Calculated properties

[hybrid DFT (HSE06)] α-BeO, H_O, q = -1, off-site relaxation to a geometry resembling H_i + neighboring vacancy: H–Be distance for the 2 nearest Be atoms among the neighbors of H and of its initial site = 1.37 Å, H–Be stretching force constant for the 2 nearest Be atoms among the neighbors of H and of its initial site = 7.7 eV/Å², H–Be distance for the 3rd nearest Be atom among the neighbors of H and of its initial site = 1.59 Å, k_stretch(H–Be) for the 3rd closest Be to H among those adjacent to it or to its initial site = -0.2 eV/Å², H–O distance for the 2 nearest O atoms among the neighbors of H and of its initial site = 2.01 Å, H–O stretching force constant for the 2 nearest O atoms among the neighbors of H and of its initial site = 4.6 eV/Å²